Calculated properties

We ran GGA-PBEsol on ScSnBr5 in No. 71 and found that its calculated band gap is 1.63 eV.